crystal & space group & system & theory & remark & work function [eV] & expt. \\
\hline
Al$_2$Co$_3$W(110) surface & P4/mmm, #123 & film thickness 7.7 Å & DFT (r2SCAN) & - & 4.80 & - \\
RuNb$_8$ & - & (101)-oriented slab, ~9 Å thick ({310} of the parent cubic lattice) & DFT (PBEsol) & - & 3.77 & - \\
Ir2CoPt & R3m & (11-20) surface, 4.0 Å film & HISS & - & 4.29 & - \\
Cu$_7$Ni$_3$(010) surface & C2/m, #12 & film thickness 5.3 Å & hybrid DFT (HSE06) & - & 4.57 & - \\
Sc$_4$SbTe$_3$(100) surface & I4/mmm, #139 & film thickness 8.7 Å & r2SCAN+SOC & - & 3.24 & - \\
SnRh$_6$Mg$_5$(010) surface & Cmmm, #65 & film thickness 19.7 Å & rMS-RPBEl & - & 4.19 & - \\
GaZn$_2$Rh(0001) surface & P6$_3$/mmc, #194 & film thickness 11.9 Å & DFT (PBEsol) & - & 4.28 & - \\
NiFe$_5$(010) surface & C2/m, #12 & film thickness 3.6 Å & PBEsol+SOC & not the ground state & 4.08 & - \\
PdFe$_3$Mn$_2$(010) surface & C2/m, #12 & film thickness 5.3 Å & DFT (r2SCAN) & doubtful & 4.30 & - \\
C40 VSi2 & P6422 & (11-20) surface, 9.8 Å film & DFT (PBEsol) & - & 4.36 & VSi2 (P6222): work function 3.2 eV (298 K) \\
Al$_3$PdRh$_2$Hf$_3$(10$\bar{1}$0) surface & P$\bar{6}$2m, #189 & film thickness 12.3 Å & DFT (r2SCAN) & - & 4.07 & - \\
ZrInAgTe$_3$(010) surface & P2$_1$/m, #11 & film thickness 6.1 Å & hybrid DFT (HSE06) & - & 4.99 & - \\
SnTi$_2$N & - & (11$\bar{2}$0)-oriented slab, thickness ≈ 8 Å, indices referred to the ordered cell, Si substituted for the outermost Sn & DFT (PBEsol) & - & 3.58 & - \\
AuNb$_4$SiC$_2$(11$\bar{2}$0) surface & P$\bar{6}$m2, #187 & film thickness 4.8 Å & DFT (r2SCAN) & - & 4.00 & - \\
Pt6Cu5Sb & - & (001) film, about 12 Å thick (on the ordered crystal's own axes) & hybrid DFT (HSE06) & - & 5.05 & - \\
InPt$_2$Gd & - & (10$\bar{1}$0)-oriented slab, roughly 8 angstroms thick & DFT (PBEsol) & - & 3.89 & - \\
Ti$_2$Sc$_2$Ge$_2$N(100) surface & I4/mmm, #139 & film thickness 10.0 Å & DFT (PBEsol) & - & 3.70 & - \\
MoAlSb & I4mm & (100) surface, 3.4 Å film & hybrid DFT (HSE06) & - & 4.32 & - \\
AlZn$_3$V$_3$(0001) surface & P6$_3$/m, #176 & film thickness 10.9 Å & BLYP & - & 3.66 & - \\
AgPdSc$_2$(110) surface & Fm$\bar{3}$m, #225 & film thickness 7.0 Å & DFT (PBEsol) & - & 3.54 & - \\
Pd$_5$V(100) surface & Cmmm, #65 & film thickness 7.7 Å & DFT (PBEsol) & - & 5.00 & - \\
indium(III) antimonide-IV(110) surface & Cmcm, #63 & film thickness 13.0 Å & r2SCAN+rVV10 & - & 4.62 & InSb (F-43m): work function 4.75 eV (single crystal, (110) face, n-type) \\
ZrPdSb$_2$ & - & (100)-oriented slab, thickness ≈ 8 Å, indices referred to the ordered cell, Bi substituted for the outermost Sb & hybrid DFT (HSE06) & doubtful & 4.14 & - \\
rutile VO2 & P42/mnm & (101) surface, 9.5 Å film & DFT (r2SCAN) & - & 5.14 & VO2 (P21/c): work function 4.81 eV \\